Q: What does r2SCAN+U give for CaLaNiFeO6 (No. 7)?
A: The abs(C_Q) for La is 43.8 MHz, the highest-frequency La NQR line is 9.05 MHz, the electric field gradient V_zz at Ni is -0.23 ×10²¹ V/m², the electric field gradient asymmetry η at the nickel nucleus is 0.72, the abs(C_Q) for Ni is 0.918 MHz and the highest-frequency Ni NQR line is 0.497 MHz.

Q: What does r2SCAN+rVV10 give for Ba4GaI2Br (P2/m)?
A: The R at λ = 450 nm is 17 %, the R at λ = 550 nm is 21 %, the R at λ = 633 nm is 24 % and the R at λ = 650 nm is 26 %.

Task: estimate the r2SCAN meta-GGA result for Ta2FePt6 (C2/m).
Answer: number of electrons in occupied 5d states per Ta atom 3.9, Ta 5d-band center vs. E_F (occupied states) -3.61 eV, number of electrons in occupied 3d states per Fe atom 6.7, Fe 3d-band center vs. E_F (occupied states) -2.77 eV, number of electrons in occupied 5d states per Pt atom 8.9 and Pt 5d-band center vs. E_F (occupied states) -3.86 eV

Q: What does r2SCAN meta-GGA give for LaYCo4P4 (No. 123)?
A: The electric field gradient V_zz at La is -2.56 ×10²¹ V/m², the electric field gradient asymmetry η at the lanthanum nucleus is 0.00, the abs(C_Q) for La is 12.8 MHz, the highest-frequency La NQR line is 2.73 MHz, the electric field gradient V_zz at Y is -2.18 ×10²¹ V/m² and the electric field gradient asymmetry η at the yttrium nucleus is 0.00.

Q: What does r2SCAN meta-GGA give for Ba2Pd2Au (No. 71)?
A: The elastic stiffness constant C44 is 14.9 GPa, the elastic stiffness constant C55 is 10.7 GPa and the elastic stiffness constant C66 is 27.8 GPa.

Q: What does r2SCAN meta-GGA give for MoIrPt2 (No. 25)?
A: The plasma frequency is 6.44 eV, the rms Fermi velocity ⟨v_F²⟩^(1/2) is 5.98 ×10⁵ m/s, the λ × ρ_0 is 7.47 ×10⁻¹⁶ Ω m², the ħω_p,min is 4.83 eV, the Drude plasma energy (maximum over directions) is 8.20 eV and the resistivity × MFP along the best axis is 4.89 ×10⁻¹⁶ Ω m².

Task: estimate the r2SCAN meta-GGA result for Li2YZrF8 (I-4).
Answer: CBM effective mass 24.00 mₑ

Task: estimate the r2SCAN meta-GGA result for LiCuF2 (No. 166).
Answer: effective mass of conduction electrons within the a–b plane 3.6 mₑ and effective mass of electrons along the crystallographic c axis 0.73 mₑ

Q: What does r2SCAN+rVV10 give for C10H8CdClN3O2 (P-1)?
A: The K/G is 2.89, the speed of longitudinal sound waves is 2.82 km s⁻¹, the shear wave velocity is 1.37 km s⁻¹, the mean acoustic wave velocity is 1.54 km s⁻¹, the Debye temperature is 207 K and the lower limit of lattice thermal conductivity is 0.63 W/(m·K).

Q: What does r2SCAN+rVV10 shifted to the HSE06 gap give for K3Ba2NpS6 (No. 12)?
A: The long-wavelength refractive index is 2.15, the optical permittivity ε_opt is 4.61, the index of refraction at 589 nm is 2.40, the Δn(λ → ∞) is 0.112, the Δn at 589 nm is 0.186 and the photon energy at which the direct absorption coefficient reaches 1 μm⁻¹ is 2.18 eV.

Task: estimate the r2SCAN+rVV10 result for GeTe2 (No. 72).
Answer: interband ε_2 at 0.5 eV 1.6, interband ε_2 at 0.75 eV 1.8, interband ε_2 at 1 eV 3.0, interband ε_2 at 1.25 eV 5.9, interband ε_2 at 1.5 eV 8.0 and interband ε_2 at 2 eV 7.5

Q: What does r2SCAN+rVV10 give for RbBaCl3 (No. 161)?
A: The CBM effective mass is 0.49 mₑ.

Q: What does r2SCAN+rVV10 give for Sr2Pd2Bi (No. 71)?
A: The worst-axis ρ_0λ is 377 ×10⁻¹⁶ Ω m².

Task: estimate the HSE06 hybrid DFT result for CsPd2S3 (R-3m).
Answer: theoretical energy gap 1.80 eV

Task: estimate the r2SCAN meta-GGA result for HoCuGe (P63/mmc).
Answer: electric field gradient V_zz at Cu 6.87 ×10²¹ V/m², electric field gradient asymmetry η at the copper nucleus 0.00, abs(C_Q) for Cu 36.5 MHz, highest-frequency Cu NQR line 18.3 MHz, electric field gradient V_zz at Ge 0.60 ×10²¹ V/m² and electric field gradient asymmetry η at the germanium nucleus 0.00

Q: What does r2SCAN+U+rVV10 give for NaCrCl4 (No. 15)?
A: The effective density of states for holes at T = 300 K is 6.4e+19 per cm³, the splitting between the top valence band and the next same-spin band is 0.07 eV and the energy separation between the spin-up and spin-down valence-band maxima is 0.11 eV.

Q: What does r2SCAN meta-GGA give for Mg8In5Ga (I-4)?
A: The theoretical energy gap is 0.00 eV.

Task: estimate the r2SCAN meta-GGA result for LiAg2CuCl4 (No. 31).
Answer: electric field gradient V_zz at Cu -0.62 ×10²¹ V/m², electric field gradient asymmetry η at the copper nucleus 0.51, abs(C_Q) for Cu 3.32 MHz and highest-frequency Cu NQR line 1.73 MHz

Q: What does r2SCAN+rVV10 give for Tl2CrPaSe4 (No. 10)?
A: The theoretical band gap of the insulating spin channel is 1.49 eV.

Q: What does HSE06 hybrid DFT give for CuCd3Br8 (C2/m)?
A: The theoretical smallest direct band-gap energy E_g,dir is 2.15 eV.

Task: estimate the r2SCAN meta-GGA result for La3Mg2Ag (No. 123) (remark: metallic, and in good metals electrons carry most of the heat).
Answer: κ_e (Wiedemann–Franz, 300 K) 10 W/(m·K), K/G 2.01, speed of longitudinal sound waves 3.54 km s⁻¹, shear wave velocity 1.94 km s⁻¹, mean acoustic wave velocity 2.16 km s⁻¹, Debye temperature 207 K and lower limit of lattice thermal conductivity 0.43 W/(m·K)

Task: estimate the r2SCAN+rVV10 result for Cs2O2 (Immm).
Answer: theoretical energy gap 2.08 eV

Q: What does r2SCAN meta-GGA give for MgAgGa6 (No. 65)?
A: The DOS at E_F is 0.35 per eV per atom.

Task: estimate the r2SCAN meta-GGA result for BaMg2Ga4Al (No. 166).
Answer: interband ε_2 at 0.5 eV 106, interband ε_2 at 0.75 eV 100, interband ε_2 at 1 eV 54, interband ε_2 at 1.25 eV 31, interband ε_2 at 1.5 eV 31 and interband ε_2 at 2 eV 23